Within HSE06, the (100) surface of Ca-Sc-Ta-Ir compound CaScTaIr2 (I-4m2) (t_film = 6.5 Å) (remark: doubtful: it includes the strain energy of another functional's geometry) is found to have a surface formation energy of 1.67 J m⁻².
The (100) surface of lead dioxide (Pnma) (t_film = 16.3 Å) was studied in MACE-MPA-0 (machine-learned potential), where its surface formation energy equals 0.51 J m⁻².
The (001) surface of calcium rhodium phosphide CaRhP (P213) (t_film = 12.3 Å) was studied in HSE06 (remark: doubtful: it includes the strain energy of another functional's geometry), where its surface formation energy equals 1.36 J m⁻².
Within r2SCAN+SOC, the (100) surface of scandium indium gallium nitride Sc2In3GaN6 (C2/m) (t_film = 14.4 Å) (remark: doubtful: it includes the strain energy of another functional's geometry) is found to have a surface formation energy of 2.00 J m⁻².
The (10-10) surface of Mg-Hf-Pt compound Mg2HfPt3 (P-3m1) (t_film = 3.9 Å) was studied in r2SCAN, where its surface formation energy equals 1.61 J m⁻².
The (100) surface of lanthanum titanium aluminum germanide LaTiAlGe2 (I-4m2) (t_film = 10.2 Å) was studied in PET-OMat-S (machine-learned potential), where its surface formation energy equals 1.20 J m⁻².
Within HSE06, the (100) surface of Ti2MoGa2 (P4/mbm) (13.5 Å film) (remark: doubtful: it includes the strain energy of another functional's geometry) is found to have a surface formation energy of 2.47 J m⁻².
The (100) surface of Ag-In-Bi compound AgInBi (Immm) (t_film = 8.3 Å) was studied in HSE03 (remark: doubtful: it includes the strain energy of another functional's geometry), where its surface formation energy equals 0.53 J m⁻².
The (110) surface of Pt-Ga-Al compound PtGaAl4 (I41/amd) (t_film = 10.5 Å) was studied in HSE06 (remark: doubtful: it includes the strain energy of another functional's geometry), where its surface formation energy equals 1.34 J m⁻².
The (110) surface of Ru5GeSi4 (P4/mmm) (8.3 Å film) was studied in HSE06 (remark: doubtful: it includes the strain energy of another functional's geometry), where its surface formation energy equals 1.85 J m⁻².
The (010) surface of Ru3Pt2Ag (Cm) (5.4 Å film) was studied in mBEEF (remark: doubtful: it includes the strain energy of another functional's geometry), where its surface formation energy equals 2.05 J m⁻².
The (001) surface of Fe-Pt-Pd compound Fe4Pt3Pd2 (C2/m) (t_film = 7.7 Å) was studied in HSE12s (remark: doubtful: it includes the strain energy of another functional's geometry), where its surface formation energy equals 1.78 J m⁻².
Within r2SCAN+D4, the (100) surface of Au-Zn compound Au2Zn3 (Fdd2) (t_film = 9.2 Å) is found to have a surface formation energy of 0.98 J m⁻².
The (100) surface of Ta-Nb compound Ta2Nb (I4/mmm) (t_film = 8.2 Å) was studied in PBEsol, where its surface formation energy equals 2.71 J m⁻².
The (010) surface of rubidium titanium fluoride Rb2TiF5 (Immm) (t_film = 12.6 Å) was studied in r2SCAN+D3(BJ)-ATM, where its surface formation energy equals 0.56 J m⁻².
The (010) surface of In4AlP4Sb (Imm2) (t_film = 8.4 Å) was studied in r2SCAN, where its surface formation energy equals 0.65 J m⁻².